Computed values

barium arsenide Ba4As3 (I-43d) | r2SCAN+rVV10 | maximum local moment m_max: 0.08 Bohr magnetons | saturation magnetisation μ_0M_s: 0.02 T | modulus of the electron spin polarization P(EF): 20 %